{"formula": "dissociation of adsorbed Si₃H₈ into adsorbed SiH₃SiH₂ and SiH₃ on the Ni/Si-terminated NiSi(111) surface bearing 6.9 Cl atoms per nm²", "case": "1.16 nm² cell", "xc": "harmonic transition-state theory on RPBE//rev-vdW-DF2", "log10 of the reverse rate constant in s⁻¹ at 300 °C, per site at unit coverages": -11.0, "log10(reaction probability per collision from the gas) at 300 °C, site blocking by the layer ignored": -35.2}
{"formula": "bond-breaking step O₃* → O₂* + oxygen adatom on rhodium (211) with a preadsorbed CH₂CHCH₂ density of 2.8 nm⁻²", "case": "1.07 nm² cell", "xc": "harmonic transition-state theory on RPBE//rev-vdW-DF2", "remark": "the layer rearranges into a higher form than its reference, and a lower one may exist; no saddle, as the path falls straight to the products", "log10 of the reverse rate constant in s⁻¹ at 300 °C, per site at unit coverages": -6.9, "log10(reaction probability per collision from the gas) at 300 °C, site blocking by the layer ignored": 0.0}
{"formula": "reaction H2* → 2 H* on Ru(10-15) precovered with 1.8 chd per nm²", "case": "1.69 nm² cell, chd: 1,3-cyclohexadiene", "xc": "harmonic transition-state theory on rev-vdW-DF2", "remark": "this method missed its lab check on clean surfaces' barriers", "log10 of the reverse rate constant in s⁻¹ at 300 °C, per site at unit coverages": 7.0, "log10(reaction probability per collision from the gas) at 300 °C, site blocking by the layer ignored": 0.0}
{"formula": "reaction NH* + O* → OH* + N* on Al/Cu-terminated θ-CuAl2(101)", "xc": "harmonic transition-state theory on optB88-vdW//rev-vdW-DF2", "remark": "the same calculation in rev-vdW-DF2 missed its lab check on barriers; the surface itself rearranges; a lower minimum than the products' lies just after the saddle", "log10 of the reverse rate constant in s⁻¹ at 300 °C, per site at unit coverages": 6.9}
{"formula": "NH* → H* + N* on NH-precovered Ir(211) (9.1 NH/nm²)", "case": "1.09 nm² cell", "xc": "harmonic transition-state theory on r²SCAN+rVV10//rev-vdW-DF2", "remark": "the same calculation in rev-vdW-DF2 missed its lab check on clean surfaces' barriers; the layer rearranges into a higher form than its reference, and a lower one may exist; the barrier may be too high, as the path starts above the reactants' lowest state", "log10 of the reverse rate constant in s⁻¹ at 300 °C, per site at unit coverages": 5.5}
{"formula": "the reaction H2O2* → 2 OH* on Mo(110) precovered with 2.9 (CH3)3CN per nm²", "case": "1.75 nm² cell", "xc": "harmonic transition-state theory on optB88-vdW//rev-vdW-DF2", "remark": "the same calculation in rev-vdW-DF2 missed its lab check on clean surfaces' barriers; no saddle, as the path falls straight to the products; may be too fast, as any rise to the separated fragments isn't counted; a reactant or product has no intact minimum", "log10 of the reverse rate constant in s⁻¹ at 300 °C, per site at unit coverages": -33.5}